Computed values

Formula  Symmetry  Case  Functional  ρ [g/cm3]  Cohesive energy per atom [eV per atom]  Fermi-level density of states [per eV per atom]
Zr-Pd-In compound Zr<sub>2</sub>PdIn<sub>8</sub>  P4/mmm, no. 123  NM calculation  r2SCAN  8.20  3.47  0.375